Computed values

DFT-PBE run on HgBiO2 [P4mm] finished: lattice constant a = 4.006 Å, lattice constant c = 4.946 Å, density = 9.237 g/cm³, mean distance to the nearest neighbour = 2.296 Å, shortest distance from Hg to its first shell of neighbours = 2.442 Å, longest distance from Hg to its first shell of neighbours = 2.442 Å